Simulation summary

HfB2 (space group P6/mmm), AlB2-type structure, in shear on (0001) along [1-100], other stresses relaxed | r²SCAN (remark: past the first instability in r2SCAN) | distance between the Hf-B neighbours that the load stretches most (at 24.5% shear strain) 2.909 Å | distance between the Hf-B neighbours that the load stretches most (at 28% shear strain) 2.964 Å | distance between the Hf-B neighbours that the load stretches most (at 31.5% shear strain) 3.017 Å